DFT results

crystal & space group & case & theory & remark & result \\
\hline
yttrium monocarbide & C2/m & (010) face, t$_{film}$ = 8.7 Å & SevenNet-l3i5 (machine-learned potential) & - & surface formation energy 1.0 J/m^2 \\
half-Heusler ZrNiGe & F-43m & - & DFT-r2SCAN & - & speed of sound (longitudinal, polycrystalline) 6.023 km/s; v$_{t}$ (polycrystal) 3.461 km/s; Θ$_{D}$ (elastic) 447.4 K \\
Ca$_{2}$FeO$_{8}$PtSr$_{2}$ & Amm2 & - & DFT-PBEsol & doubtful: the cell and its end members may not have kept one structure & formation energy referenced to the Cmmm phases of Sr$_{4}$FePtO$_{8}$ and Ca$_{4}$FePtO$_{8}$ 9.571 meV atom⁻¹ \\
OSY & Cmce & neutral O vacancy, 36-atom supercell, elemental reference states & DFT-HSE06 & - & formation energy E$_{f}$ 6.6 eV \\
Cu$_{2}$V & P6/mmm & (10$\bar{1}$0) face, t$_{film}$ = 17.9 Å & DFT-PBEsol & - & density of electronic states g(E) within roughly 0.2 eV on either side of the Fermi level 0.736 states/eV per atom \\
ordered Mo$_{0.25}$W$_{0.75}$Pt & Fmm2 & - & AM05 & doubtful: it includes the strain energy of another functional's geometry & formation energy referenced to the Pmma phases of MoPt and WPt -2.702 meV atom⁻¹ \\
C$_{4}$Ga$_{4}$Mo$_{7}$Ta & P$\bar{6}$m2 & middle impurity pair & DFT-PBEsol & - & density of electronic states g(E) within roughly 0.4 eV on either side of the Fermi level 0.576 states/eV per atom; pair binding energy (negative = bound) -0.061 eV \\
AlMg$_{2}$Zn$_{2}$ & P4/mbm & - & DFT-PBEsol & - & K$_{0}$ 61 GPa \\
ordered Mg$_{0.2}$Cd$_{0.8}$S$_{0.6}$Se$_{0.4}$ & Cm & Li incorporated on the Cd sublattice (next to 4 Se), substitution level 1/12 & SevenNet-l3i5 (machine-learned potential) & - & substitution energy -0.4 eV \\
Mg2SnZnO4 & Pmm2 & Al substituting for Zn, 1 in 4 & PET-OMat-S+D3(BJ) (machine-learned potential) & - & substitution energy -2.6 eV \\
AuCo$_{4}$Ti & F$\bar{4}$3m & Pt incorporated on the Au sublattice, substitution level 1/4 & PBEsol+DMFT & - & maximum PM-phase persistent d-shell moment 0.709 μB; instantaneous d-shell moment (maximum over sites) 1.622 μB \\
ordered Li$_{3}$As$_{0.5}$Sb$_{0.5}$ & P$\bar{6}$m2 & (11$\bar{2}$0) face, t$_{film}$ = 11.2 Å & rVV10 & - & VBM depth below vacuum 4.3 eV \\
La2Rh2Au & Cmmm & neutral Au vacancy, 25-atom cell, from the pure elements & DFT-PBEsol & - & formation energy E$_{f}$ 2.0 eV \\
AlCoLa$_{2}$O$_{6}$ & R$\bar{3}$ & - & DFT-r2SCAN & - & electron band mass 1.31 m0 \\
iron chromium sulfide & C2/m & (001) face, t$_{film}$ = 15.3 Å & HSEsol & - & calculated electronic band gap 0.0 eV \\
Ta4NbC5 & I4/m & (001) surface, 8.9 Å film & DFT-r2SCAN & - & surface formation energy 1.6 J/m^2 \\
Al$_{3}$Au$_{7}$La$_{2}$ & P2/m & Si incorporated on the Al sublattice (next to 2 Al and 6 Au), substitution level 1/6 & DFT-HSE06 & - & density of electronic states g(E) within roughly 0.4 eV on either side of the Fermi level 0.352 states/eV per atom \\
calcium metatantalate & C2/m & - & DFT-PBEsol & - & formation energy per atom -3.0 eV/atom \\
CdHg$_{2}$Se$_{4}$Sn & Pmn2$_{1}$ & (010) face, t$_{film}$ = 15.0 Å & N12 & doubtful: it includes the strain energy of another functional's geometry & surface formation energy 0.1 J/m^2 \\
Al$_{3}$In$_{2}$N$_{6}$Sc & Cm & neutral Al-on-In antisite (site 1 of 2), 36-atom supercell, elemental reference states & DFT-PBEsol & - & formation energy E$_{f}$ -2.9 eV \\
ordered K$_{0.5}$Na$_{0.5}$GeAs & P3m1 & (11$\bar{2}$0) face, t$_{film}$ = 3.8 Å & DFT-HSE06 & - & conduction band minimum below the vacuum level 2.0 eV \\
CuSe$_{7}$Y$_{8}$ & I4/mmm & Te incorporated on the Se sublattice (site 2 of 2), substitution level 1/14 & DFT-r2SCAN & - & density of electronic states g(E) within roughly 0.4 eV on either side of the Fermi level 0.433 states/eV per atom \\
ordered Mo$_{0.5}$W$_{2.5}$Si & P$\bar{4}$m2 & - & DFT-r2SCAN & - & K$_{0}$ 292 GPa \\
CdCl$_{6}$InTi & P312 & (11$\bar{2}$0) face, t$_{film}$ = 9.9 Å & HSEsol & - & largest local magnetic moment (spin contribution) 0.867 μB \\